Simulation summary

According to RPBE, AsH$_{3}$ adsorbed on the clean Cu(100) surface (molecular adsorption, coverage 0.99 nm⁻²) has a shortest bond from adsorbate As to surface Cu of 2.48 Å.